HSE06-D3//r2SCAN+rVV10 gives Hf(OMe)4 adsorbed on α-cristobalite SiO2(101) with 4.9 single silanols per nm² (non-dissociative adsorption, θ = 0.61 nm⁻²) (remark: the same calculation in r2SCAN+rVV10 missed its lab check; counts from the monomer, though the vapour can be largely dimers) an adsorption energy (negative if bound) of -1.49 eV.